Simulation summary

PtCuSb in F-43m was studied in linear response in r2SCAN, where its electron-phonon coupling λ equals 1.29.
KAsSe2 in C2/c was studied in r2SCAN+rVV10, where its density equals 3.65 g/cm³, its energy above competing phases equals 29 meV/atom and its cohesive energy equals 3.03 eV/atom.